Within PET-MAD-S 1.6 (machine-learned potential), a (110) slab of MgLaCuZn (#216) (4.9 Å film) is found to have a surface energy of 0.92 J/m².
Within r2SCAN+D3(BJ), a selenium dopant on an arsenic site in In2Ga2AsSb3 (#156) (1 in 4) (remark: doubtful) is found to have a net spin moment of the cell of 0.445 μB and a largest spin moment on one atom of 0.041 μB.
A neutral indium vacancy in Mg6ZnIn2 (#189) (27-atom cell) was studied in DFT-PBEsol, where its density of states within about 0.4 eV of the Fermi level equals 0.388 states/eV per atom.
Within DFT-HSE06, neutral hydrogen in an interstitial position in NiRhF6 (#149) (24-atom cell) is found to have a calculated widest gap near the Fermi level of 2.003 eV, a calculated gap between filled and empty levels of 0.104 eV, a net spin moment of the cell of 8 μB and a largest spin moment on one atom of 1.796 μB.